Task: estimate the DD-RSH-CAM result for a substitutional Mg impurity at the Sn site (Mg_Sn) in zinc orthostannate (P4122, #91).
Answer: d_NN(Mg–O) at q = +2 1.91 Å, Mg off-site displacement, q = +2 0.54 Å, d_NN(Mg–O) at q = +1 1.96 Å, Mg off-site displacement, q = +1 0.32 Å, d_NN(Mg–O) at q = 0 2.00 Å and Mg off-site displacement, q = 0 0.24 Å